{"compound": "Tl2NpF6", "space_group": "P4_2/mnm", "method": "r2SCAN+U", "electrons per atom (filled shells, Np 5f)": 3.6, "band centre from the valence band top (filled shells, Np 5f) [eV]": -0.94, "electrons per atom (filled shells, F 2p)": 5.5, "band centre from the valence band top (filled shells, F 2p) [eV]": -3.82}
{"compound": "BaNi5Sb2", "space_group": "Immm", "method": "r²SCAN", "unscreened plasma energy of free electrons [eV]": 3.04, "least unscreened plasma energy over polarisations [eV]": 2.33, "lowest plasmon [eV]": 12.96, "plasmonic quality −ε1/ε2 at 633 nm": 0.42, "sunlight absorbed by an opaque piece [%]": 42, "daylight through a 10 nm film [%]": 40}